## ordered SrTe0.25S0.75 (Pm-3m, No. 221)
HSE06+D3(BJ) results
remark: doubtful: it includes the strain energy of another functional's geometry
alloy formation enthalpy from the Fm-3m parent compounds SrS and SrTe: 89.98 meV per atom